With HSE06-D3(BJ)//r²SCAN+rVV10, we obtain for the reaction Mo(CO)5* + H2 → Mo(CO)5(H2) (which leaves the surface) on AlN(0001), with NH2 on three in four of the top Al atoms and NH3 on the rest, carrying the product of Mo(CO)6 → Mo(CO)5* + CO (surface cell area 1.00 nm²) (remark: not checked against measurements; the polar slab has an unscreened field) a barrier height measured from the adsorbed state of 0.96 eV, an E$_{TS}$ relative to the separated reactants of 0.87 eV, an energy of the adsorbed products relative to the separated reactants of 0.33 eV, an overall reaction energy, separated reactants to separated products of 0.85 eV and an E$_{des}$ of the gaseous product of 0.51 eV.
Calculations on an O atom (bonded to 1 In, 1 Ga and 2 Zn; 2.70 Å from the defect) at interstitial H (charge -1; as H on metal; nearest metals Zn at 1.7 Å, Ga at 1.7 Å, Zn at 2.7 Å, Ga at 3.2 Å and Ga at 3.2 Å) in amorphous InGaZnO4 with DFT-r2SCAN (remark: not checked against measurements; a learned potential made the glass; usually not the lowest form at this charge; without the cell's charged background, about 0.2 eV higher per unit of positive charge; with the core hole its sign may differ) yield an O 1s binding energy shift in the initial-state approximation, relative to the O mean in the pristine film of 0.51 eV and an initial-state chemical shift of the O 1s XPS binding energy from the same atom's defect-free value of -0.04 eV.
With ωB97M-V//ωB97X-D3(BJ), we obtain for the gas-phase ion-pair dissociation e⁻ + ScCl$_{3}$ → ScCl$_{2}$⁺ + Cl⁻ + e⁻ (remark: not checked against measurements) a 0 K thermochemical threshold energy of 8.68 eV.
Calculations on interstitial Ta in cubic dysprosia with DFT-r2SCAN yield a net atomic charge of Ta from Bader analysis, defect charge state -1 of 0.58 e.
With PBE0-D3(BJ), we obtain for the gas-phase reaction Ir(acac)(chd) + H2 → IrH(chd) + Hacac (acac: acetylacetonato, chd: 1,3-cyclohexadiene) (remark: not checked against measurements) a reaction enthalpy ΔH$_{r}$ at T = 298 K of 148.1 kJ/mol and an entropy of reaction at 298 K and 1 bar of 85 J/(mol K).
With DFT-r2SCAN, we obtain for Mn solute atom in the Σ9 (221)/[1-10] symmetric tilt GB of face-centred cubic Cu (one Cu atom replaced by solute per 0.77 nm² of GB, 0.5 Å from the boundary plane) (remark: this method missed its lab check) an energy change on moving the solute from a substitutional site in bulk Cu to the segregation site of 0.15 eV.
With scalar-relativistic LDA, we obtain for a free pair of neutral lithium and germanium atoms (lowest state found, referenced to the free atoms) (remark: not checked against measurements) an interaction energy at a separation of 1.3 Å of 6.087 eV, an interaction energy at a separation of 1.4 Å of 4.047 eV, an interaction energy at a separation of 1.5 Å of 2.485 eV, an interaction energy at a separation of 1.6 Å of 1.068 eV, an interaction energy at a separation of 1.8 Å of -0.703 eV and an interaction energy at a separation of 2 Å of -1.562 eV.
Calculations on cleavage of silicon from surface-bound SiCH3, with CH3 and Si both staying adsorbed, on θ-CuAl2(001) terminated by aluminum with r²SCAN+rVV10//rev-vdW-DF2 (remark: not checked against measurements) yield a reaction energy for separately adsorbed reactants and products of -0.13 eV.
With ωB97M-V//ωB97X-D3(BJ), we obtain for FeF⁺ → F⁺ + Fe (gas phase) (remark: not checked against measurements) a ΔE$_{diss}$(0 K) of 13.85 eV.
With scalar-relativistic PBE0, we obtain for a free pair of neutral oxygen and cadmium atoms (lowest state found, referenced to the free atoms) (remark: not checked against measurements) an interaction energy at a separation of 0.2 Å of 7258.7 eV, an interaction energy at a separation of 0.25 Å of 4494.1 eV, an interaction energy at a separation of 0.3 Å of 2933.7 eV, an interaction energy at a separation of 0.35 Å of 2016.1 eV, an interaction energy at a separation of 0.4 Å of 1445.3 eV and an interaction energy at a separation of 0.45 Å of 1059.1 eV.
Calculations on Te_As at the (111) intrinsic stacking fault in indium arsenide (InAs) (F-43m) (+1 charge state, referenced to the corresponding bulk site on the energetically favored side of the polar fault) with PBEsol on rescaled r²SCAN geometries (VASP) (remark: not checked against measurements; uncertain by about 0.005 eV from the potential step across the fault) yield a segregation energy E$_{seg}$ (negative if favourable) in locally hexagonal stacking, 0.4 Å from the fault centre on the anion-face side of -0.005 eV and an E$_{seg}$ (hexagonal stacking, 3.1 Å from the fault midplane toward the cation face) of -0.009 eV.
Calculations on the gas-phase reaction [InF]2 → 2 InF with a collision-limit estimate on PBE0-D3(BJ) (remark: not checked against measurements) yield an upper limit of log10 k∞ (k∞ in s⁻¹) at 200 °C of 2.3, an upper limit of log10 k∞ (k∞ in s⁻¹) at 300 °C of 4.7 and an upper limit of log10 k∞ (k∞ in s⁻¹) at 400 °C of 6.4.
With r²SCAN+rVV10, we obtain for polar orthorhombic (Pca21) Hf0.5Zr0.5O2 with uncompensated vacancies on 1.56% of the O sites ((111) film at 0% biaxial strain, one quasi-random Hf16Zr16O63 cell, single domain, axis 1 the long one and 3 along the polarization as counted from fluorite) (remark: not checked against measurements) a piezoelectric stress coefficient e$_{33}$ of -1.68 C/m², a piezoelectric stress coefficient e$_{31}$ of -1.52 C/m², a piezoelectric stress coefficient e$_{32}$ of -1.62 C/m², a piezoelectric stress coefficient e$_{15}$ of -0.22 C/m² and a piezoelectric stress coefficient e$_{24}$ of 0.68 C/m².
Calculations on the gas-phase dissociative electron attachment e⁻ + NbFCl → NbCl + F⁻ with PBE0-D3(BJ)//ωB97X-D3(BJ) (remark: not checked against measurements) yield a 0 K thermochemical threshold energy of 3.06 eV.
Calculations on the band of the bend of SiH bonded to Ge and two Si (2 modes per cell) at the reacting site after the step Si2H6(g) → Si2H5* + H* (at the two atoms of one dimer (bare Si and bare Ge)) on H/Si(001)-(2×1) (fully covered apart from the reacting sites) (2.4 nm² surface cell) with DFT-PBEsol (remark: not checked against measurements; the product may have lower forms; rough, from few k-points) yield an infrared intensity per cell, sum of the two in-plane polarizations of 630 km/mol.
Calculations on atomic Ni adsorbed on Ni/Si-terminated NiSi(111) precovered with 13.0 Si per nm² (supercell area of 1.16 nm²) with RPBE//rev-vdW-DF2 (remark: the same calculation in rev-vdW-DF2 missed its lab check on clean surfaces) yield a formation energy relative to Ni(s) of -0.45 eV and an adsorption energy difference from the bare surface (positive if weaker) of 0.14 eV.
With PBE0-D3(BJ), we obtain for gaseous AlMe2Cl(SMe2) an electric dipole moment of 4.45 D, a HOMO level of -7.25 eV, a calculated HOMO-LUMO separation of 6.83 eV, a vibrational zero-point energy of 395.3 kJ/mol, a standard entropy S° at 298 K of 465 J/(mol K) and a harmonic ν̃ of the most intense IR band of 686 1/cm.
Calculations on an inhibitor layer of phenylphosphonic acid (bound by PhPO3H2 + OH* → PC6H5O3* + H* + H2O) on amorphous HfO2 with 6.7 OH per nm² (1.19 nm² cell) with HSE06-D3(BJ)//r²SCAN+rVV10 (remark: r2SCAN+rVV10 missed its lab check on layers' densities and losses; one patch of a glass that a learned potential made; the first product reacted further) yield a coverage-dependent reaction energy per added molecule (0 to 0.8 molecules per nm²) of -2.22 eV, a coverage-dependent reaction energy per added molecule (0.8 to 1.7 molecules per nm²) of -2.04 eV, a coverage-dependent reaction energy per added molecule (1.7 to 2.5 molecules per nm²) of -2.36 eV, a coverage-dependent reaction energy per added molecule (2.5 to 3.3 molecules per nm²) of -1.18 eV and a coverage-dependent reaction energy per added molecule (3.3 to 4.2 molecules per nm²) of -0.28 eV.
With r²SCAN+rVV10, we obtain for the reaction O-H* + TiBr4 → O-TiBr3* + HBr (first ligand exchange) on OH-terminated α-cristobalite SiO$_{2}$(101) with 4.9 OH nm⁻² as single silanols (cell area 1.63 nm²) a ΔZPE (adsorbed reactants → transition state) of -0.11 eV, a ZPE correction to the TS energy (relative to separated reactants) of -0.09 eV, a ZPE correction to the pre-reaction adsorption energy of 0.02 eV and a ZPE(separated products) − ZPE(separated reactants) of -0.14 eV.
Calculations on polar orthorhombic ZrO$_{2}$ (space group 29) with cation-site Mn at 3.12% and compensating O vacancies on 1.56% of the O sublattice (fully relaxed, one Zr$_{31}$MnO$_{63}$ SQS, lowest unconstrained polarization switching pathway found for 32 f.u.) with HSE06 on r²SCAN+rVV10 geometries yield a calculated band-gap energy (at the transition state) of 4.06 eV.
With DFT-PBEsol, we obtain for B2 CaTl (r2SCAN-optimized geometry) an areal ballistic conductance for transport normal to the (001) plane of 0.534 ×10¹⁵ S/m², an areal ballistic conductance for transport normal to the (110) plane of 0.650 ×10¹⁵ S/m² and an areal ballistic conductance for transport normal to the (111) plane of 0.716 ×10¹⁵ S/m².
With PBEsol on rescaled r²SCAN geometries, we obtain for a free-standing (110) slab, 1.17 nm thick, of niobium (Nb) (Im-3m) (5 monolayers) (remark: not checked against measurements) an energy ΔE above the bulk crystalline phase (T = 0 K) of 0.438 eV per atom and an excess energy normalized by the nominal surface area at 0 K of 2.30 J m-2.
Calculations on HCl-induced Si–Si bond scission in the silicon model cluster Si(SiH$_{3}$)F$_{2}$–SiH$_{3}$ in the aqueous phase (extra explicit H2O: 3, etchant: 1 mol/L, preassociated, mechanism: associative) with DLPNO-CCSD(T)/CBS//B3LYP-D4 plus ωB97M-V/SMD solvation (remark: this method missed its lab check) yield a Δ‡G at 25 °C (greatest increase from the reactants or any preceding local minimum) of 124.8 kJ/mol and a log10 of the Eyring rate constant per bond (s⁻¹) at 25 °C and 1 M preassociated etchant of -9.1.
Calculations on gaseous cyclo[CH2CH2CH2CH2CH2] (10 Pa in a N$_{2}$ background of 100 Pa) with unimolecular rate theory on PBE0-D3(BJ) (remark: the same calculation in ωB97M-V missed its lab check on main-group rates; faster routes may be missing) yield a log10 of an upper bound on the summed rates of all one-step unimolecular decomposition channels in s⁻¹ at 100 °C of -35.9, a log10 of an upper bound on the summed rates of all one-step unimolecular decomposition channels in s⁻¹ at 200 °C of -24.5, a log10 of an upper bound on the summed rates of all one-step unimolecular decomposition channels in s⁻¹ at 300 °C of -17.0, a log10 of an upper bound on the summed rates of all one-step unimolecular decomposition channels in s⁻¹ at 400 °C of -11.7 and a T at which k$_{uni}$,max = 0.01 s⁻¹ (upper bound, all one-step unimolecular decomposition channels) of 720 °C.
Calculations on Sn in place of one Si atom in the top plane of the Si-terminated tetragonal WSi2(112) surface with BEEF-vdW on rescaled rev-vdW-DF2 geometries (remark: the same calculation in rev-vdW-DF2 missed its lab check on pure metals) yield an E$_{f}$(Sn_Si) with μ_Sn from solid α-Sn and μ_Si from solid Si of -0.57 eV and a seg. energy (ref. like site at depth 4.4 Å, negative favors this site) of -2.79 eV.
With r²SCAN+rVV10, we obtain for Pd_6 on TiN(111):NH, with NH in all sites of the next N layer (unreacted with the surface) (remark: this method missed its lab check; an idealized termination; the flat form isn't level) an energy of the heaped or upright form less the flat-lying form of -1.58 eV.
With ωB97M(2)//PBE0-D3(BJ), we obtain for the gas-phase reaction CH3 → CH2 + H a reaction enthalpy Δ$_{r}$H at T = 298 K of 459.3 kJ/mol.
With r²SCAN on HSE06 geometries, we obtain for interstitial N in beta-Ga2O3 (C2/m) (charge +1, spin 1, about Cs symmetry, nucleus: Ga with 4 O at 1.83 to 1.86 Å, 3.08 Å from the atom with the most spin) (remark: the isotropic part lacks core polarization; in a test radical the isotropic part was over 25% off the all-electron value) a ⁶⁹Ga isotropic hyperfine coupling of -4.73 MHz and a dipolar hyperfine coupling T(⁶⁹Ga) (A∥ = A$_{iso}$ + 2T) of 0.32 MHz.
With PBEsol (partly with r²SCAN force constants) + T-matrix and Boltzmann transport, we obtain for Si on C's site in C (Fd-3m) (neutral, 1e20 defects/cm³) (remark: the same calculation in r2SCAN missed its lab check) a κ$_{L}$ (300 K, defect mass perturbation only) of 1070 W/m-K and a lattice thermal conductivity κ$_{L}$ at 300 K including only the force-constant perturbation of the defect of 1240 W/m-K.
With ωB97M-V//ωB97X-D3(BJ), we obtain for the gas-phase reaction WF6 + B(OH)(OSiH3)2 → W(OB(OSiH3)2)F5 + HF (second reactant: a molecular model of boron's hydroxyl; surface modeled: silica) a quantum tunnelling correction factor at 100 °C from the Eckart model for the highest transition state of 1.1, a quantum tunnelling correction factor at 200 °C from the Eckart model for the highest transition state of 1.1, a quantum tunnelling correction factor at 300 °C from the Eckart model for the highest transition state of 1 and a quantum tunnelling correction factor at 400 °C from the Eckart model for the highest transition state of 1.
With r²SCAN on HSE06 geometries, we obtain for interstitial O paired with interstitial O in β-silicon nitride (charge -1, spin 1/2, about C1 symmetry, nucleus: O with 2 Si at 1.64 to 1.69 Å, part of the defect, 2.24 Å from the atom with the most spin) a ¹⁷O quadrupole coupling constant of -4.11 MHz and a site spin magnetisation (Voronoi-cell integration) of 0.088 electrons.
Calculations on aluminum and niobium co-doped tetragonal-phase HfO$_{2}$ (P42/nmc), at 6.25% and 6.25% of cation sites, respectively (no applied stress, one SQS realization with cell contents Hf$_{28}$Al$_{2}$Nb$_{2}$O$_{64}$) with r²SCAN+rVV10 (remark: this method missed its lab check; the tetragonal cell is distorted, and is tetragonal only on average) yield an energy relative to the polar o-phase (Pca2_1) of 26.7 meV per formula unit.